rock-salt BHf [Fm-3m] by r2SCAN meta-GGA => electronic density of states near the Fermi level (within about 0.2 eV) 0.518 states/eV per atom, Fermi velocity averaged over the Fermi surface 7.271 10⁵ m/s
TaWMo<sub>2</sub> intermetallic [P2/m], biaxially strained by +1% in the (001) plane by PBEsol+SOC => electronic density of states near the Fermi level (within about 0.2 eV) 0.415 states/eV per atom, Fermi velocity averaged over the Fermi surface 7.023 10⁵ m/s
HfZrAs2P2 [Pm], -1.2% uniaxial strain along [100] by SCAN => calculated band-gap energy 0.0 eV
LuEuAu<sub>2</sub>In intermetallic [P4<sub>2</sub>/mnm] by PBE+U => a-axis length 8.051 Å, c-axis lattice parameter 7.604 Å